Calculated properties

r2SCAN run on trigonal ordered Hf0.5Ti0.5As0.5P0.5 [#164] finished: bulk modulus B_0 = 138 GPa
PET-MAD-S 1.6 (machine-learned potential) run on monoclinic ordered Sc0.75Ga0.25N [#12], (010) face, 4.7 Å slab finished: γ_surf = 3.0 J/m²